At the r2SCAN+rVV10 level, a surface Ga atom (bonded to 3 O, and to O of the adsorbate; 0.1 Å below the adsorbate-free surface's top heavy atom) beside intact adsorbed iPrOH on bare β-Ga2O3(010) (coverage 0.73 per nm²) (remark: the surface is metastable, as it has a lower form) shows a smallest bond length d(Ga–O) of 1.77 Å, a length of the longest gallium–oxygen bond of 1.87 Å and a gallium–oxygen bond distance to the adsorbate of 1.94 Å.